r2SCAN gives ordered Lu6Zr5Ge0.5Si0.5O21 (Cm) a density of 6.24 g/cm^3, a formation energy ΔEcp relative to the most competing phases of 120 meV atom⁻¹ and a crystal binding energy relative to isolated atoms of 7.17 eV atom⁻¹.
r2SCAN predicts that Al2MgSiP4 (I-42m) has a density of 2.31 g/cm^3, a formation energy ΔEcp relative to the most competing phases of 8 meV atom⁻¹ and a crystal binding energy relative to isolated atoms of 4.02 eV atom⁻¹.